orthorhombic TaNbO5 [Pmc2_1] by MACE-MPA-0 (machine-learned potential) → energy of mixing from Ta2O5 and Nb2O5 in the Pbam structure 0.259 meV/atom
monoclinic TaNb3O10 [Pm] by MACE-MPA-0 (machine-learned potential) → energy of mixing from Ta2O5 and Nb2O5 in the Pbam structure 0.290 meV/atom
monoclinic Ta3NbO10 [Pm] by revPBE (remark: doubtful: it includes the strain energy of another functional's geometry) → energy of mixing from Ta2O5 and Nb2O5 in the Pbam structure 0.856 meV/atom